Formula; Symmetry; Functional; Result
rhombohedral AuNi₈Sc₃; R3m; DFT (r2SCAN); "nearest neighbours (Ni–Ni) 2.38 Å; nearest neighbours (Sc–Ni) 2.72 Å; nearest neighbours (Ni–Au) 2.80 Å"
tetragonal InPd₄Sr₂Ge₃; P-4m2; DFT (r2SCAN); "nearest neighbours (Pd–Ge) 2.50 Å; nearest neighbours (Pd–In) 2.68 Å; nearest neighbours (Sr–Pd) 3.34 Å"
monoclinic ZrNa₂TeS₂; C2/m; DFT (r2SCAN); "nearest neighbours (Zr–S) 2.52 Å; nearest neighbours (Na–S) 2.82 Å; nearest neighbours (Na–Te) 2.89 Å"
orthorhombic Mo₃NbTi₂; Cmmm; DFT (r2SCAN); "nearest neighbours (Nb–Mo) 2.72 Å; nearest neighbours (Ti–Mo) 2.75 Å"